Calculated properties

## LaEr2In3 [P4/mmm]
PET-OMat-S (machine-learned potential) results
remark: without LO-TO splitting
maximum zone-center phonon frequency (no LO-TO splitting): 120 cm^-1

## Ti4CoAg [P4/mmm]
EAM (force field) results
remark: doubtful: it relaxed to a cell whose proportions differ from the given one's by over 8%; without LO-TO splitting
maximum zone-center phonon frequency (no LO-TO splitting): 285 cm^-1